Calculated properties

We ran PBEsol on RbLi2BrCl2 (space group Immm) (-0.8% uniaxial strain along [010]) and found that its E_strain is 0.120 meV atom⁻¹ and its stress along the uniaxial loading direction (positive for tension) is -0.204 GPa. We ran PET-OMAD-S (machine-learned potential) on orthorhombic AlCo8NbTi2 (space group Fmmm) (under biaxial strain of +2% in the (001) plane, other dimensions fixed) and found that its E_strain is 13.08 meV atom⁻¹ and its avg. in-plane stress (+ = tension) is 8.745 GPa. When tetragonal MoW3O12 (space group I4mm) ((110) biaxial strain, ε = -1%) is calculated with r2SCAN, the E_strain is 2.395 meV atom⁻¹ and the avg. in-plane stress (+ = tension) is -2.451 GPa. When C24H16F4I2N2 (space group P-1) (+2.4% uniaxial strain along [010]) is calculated with PET-OMat-S+D3(BJ) (machine-learned potential) (remark: doubtful: it relaxed to a cell whose proportions differ from the given one's by over 8%), the E_strain is -0.042 meV atom⁻¹ and the stress along the uniaxial loading direction (positive for tension) is 0.107 GPa. We ran MACE-MPA-0 (machine-learned potential) on BaPbTa2O6 (space group P4/mmm) (+1% biaxial strain in the (001) plane) and found that its E_strain is 2.715 meV atom⁻¹ and its avg. in-plane stress (+ = tension) is 3.051 GPa. When monoclinic Hg3Cd2S2Se3 (space group Cm) ((100) biaxial strain, ε = -1.2%) is calculated with PBEsol, the E_strain is 1.875 meV atom⁻¹ and the avg. in-plane stress (+ = tension) is -0.856 GPa. We ran LDA on lonsdaleite Ge (applied [0001]–[1-100] shear of +1.5%) and found that its E_strain is 0.616 meV atom⁻¹ and its shear stress is 0.590 GPa. We ran PET-OMat-S+D3(BJ) (machine-learned potential) on trigonal In6TeSe2S3 (space group P3m1) (-3% strain applied along the [11-20] axis) and found that its E_strain is 4.833 meV atom⁻¹ and its stress along the uniaxial loading direction (positive for tension) is -1.806 GPa. We ran PET-OMAD-S (machine-learned potential) on orthorhombic PtIr7 (space group Fmm2) (-1.5% strain applied along the [001] axis) and found that its E_strain is 5.383 meV atom⁻¹ and its stress along the uniaxial loading direction (positive for tension) is -8.404 GPa. We ran MACE-MPA-0 (machine-learned potential) on orthorhombic MnCrAs2 (space group Pmn2_1) ((100) biaxial strain, ε = +1%) and found that its E_strain is 1.341 meV atom⁻¹ and its avg. in-plane stress (+ = tension) is 1.390 GPa. We ran PBEsol on orthorhombic CuCoRu2W4 (space group Amm2) (-2% strain applied along the [001] axis) (remark: doubtful) and found that its E_strain is 5.423 meV atom⁻¹. We ran PET-MAD-S 1.6 (machine-learned potential) on tetragonal AlKSiO4 (space group I-4) (under biaxial strain of -1.5% in the (001) plane, other dimensions fixed) and found that its E_strain is 3.269 meV atom⁻¹ and its avg. in-plane stress (+ = tension) is -2.349 GPa. When hexagonal Ga2NiHf6 (space group P-62m) (-1.5% strain applied along the [0001] axis) is calculated with PBEsol (remark: doubtful), the E_strain is 2.247 meV atom⁻¹. When monoclinic Cu2Ni3Co3Nb4 (space group Pm) (under biaxial strain of +1.6% in the (001) plane, other dimensions fixed) is calculated with PET-MAD-S 1.6 (machine-learned potential), the E_strain is 8.837 meV atom⁻¹ and the avg. in-plane stress (+ = tension) is 6.776 GPa. We ran MEAM (force field) on orthorhombic Fe5Cr3 (space group Cmmm) ((001) biaxial strain, ε = +1%) and found that its E_strain is 0.803 meV atom⁻¹ and its avg. in-plane stress (+ = tension) is 1.032 GPa. We ran r2SCAN on cubic Ga6Sr4O12S (space group I-43m) ((001) biaxial strain, ε = +2.25%) and found that its E_strain is 4.023 meV atom⁻¹ and its avg. in-plane stress (+ = tension) is 1.623 GPa. We ran PET-OMat-S (machine-learned potential) on tetragonal WCo2Si3 (space group P-4m2) ((001) biaxial strain, ε = -0.8%) and found that its E_strain is 1.595 meV atom⁻¹ and its avg. in-plane stress (+ = tension) is -2.348 GPa. When rhombohedral IrMg3O6 (space group R-3) ((0001) biaxial strain, ε = +1%) is calculated with MACE-MPA-0 (machine-learned potential), the E_strain is 1.370 meV atom⁻¹ and the avg. in-plane stress (+ = tension) is 1.936 GPa. We ran PBEsol on rhombohedral ZnK2Rb2P2 (space group R-3m) (+3.6% strain applied along the [1-100] axis) and found that its E_strain is 3.159 meV atom⁻¹ and its stress along the uniaxial loading direction (positive for tension) is 0.794 GPa. We ran GFN1-xTB (tight binding) on orthorhombic AlGaPAs (space group Pmm2) ((001) biaxial strain, ε = -3%) and found that its E_strain is 13.12 meV atom⁻¹ and its avg. in-plane stress (+ = tension) is -3.300 GPa. We ran GFN1-xTB (tight binding) on hcp Cu (space group P6_3/mmc) (under biaxial strain of +4.5% in the (0001) plane, other dimensions fixed) and found that its E_strain is 25.43 meV atom⁻¹ and its avg. in-plane stress (+ = tension) is 5.545 GPa. When YTeF (space group P63/mmc) (+2.4% uniaxial strain along [11-20]) is calculated with r2SCAN, the E_strain is 3.154 meV atom⁻¹ and the stress along the uniaxial loading direction (positive for tension) is 1.766 GPa. When Co5Ga6 (space group Immm) (+2% uniaxial strain along [100]) is calculated with r2SCAN, the E_strain is 3.627 meV atom⁻¹ and the stress along the uniaxial loading direction (positive for tension) is 4.896 GPa. We ran r2SCAN on Au8Ag3 (space group C2/m) (+1.5% biaxial strain in the (001) plane) and found that its E_strain is 2.477 meV atom⁻¹ and its avg. in-plane stress (+ = tension) is 1.167 GPa. We ran MACE-MPA-0 (machine-learned potential) on tetragonal PtCo8 (space group I4/mmm) (uniaxial ε_[110] = +1%, ε⊥ = 0) and found that its E_strain is 1.090 meV atom⁻¹ and its stress along the uniaxial loading direction (positive for tension) is 3.001 GPa. We ran PET-OMat-S (machine-learned potential) on monoclinic Ni5Ge (space group C2/m) ((100) biaxial strain, ε = +1%) and found that its E_strain is 2.206 meV atom⁻¹ and its avg. in-plane stress (+ = tension) is 3.135 GPa. We ran MACE-MPA-0 (machine-learned potential) on rocksalt HfN (space group Fm-3m) (uniaxial ε_[111] = +2.4%, ε⊥ = 0) and found that its E_strain is 8.150 meV atom⁻¹ and its stress along the uniaxial loading direction (positive for tension) is 8.959 GPa. We ran PBEsol on orthorhombic Ga4Ca2Na (space group Immm) ((100) biaxial strain, ε = -2.25%) (remark: doubtful) and found that its E_strain is 6.740 meV atom⁻¹. We ran MACE-MPA-0 (machine-learned potential) on AgCu5P (space group P4/mmm) (-1.2% biaxial strain in the (100) plane) and found that its E_strain is 1.639 meV atom⁻¹ and its avg. in-plane stress (+ = tension) is -1.655 GPa. When In3Al2Sb2As3 (space group Imm2) (+3% biaxial strain in the (010) plane) is calculated with PBEsol, the E_strain is 16.16 meV atom⁻¹ and the avg. in-plane stress (+ = tension) is 2.983 GPa. We ran PBEsol on an ultrathin sheet of ZrSiTe (uniaxial Δa/a0 = +2%, with a the shortest lattice vector) (remark: doubtful) and found that its E_strain is 4.478 meV atom⁻¹. We ran r2SCAN on rhombohedral Nb2Ta2SiC2 (space group R3m) ((0001) biaxial strain, ε = -1.2%) (remark: doubtful) and found that its E_strain is 4.433 meV atom⁻¹.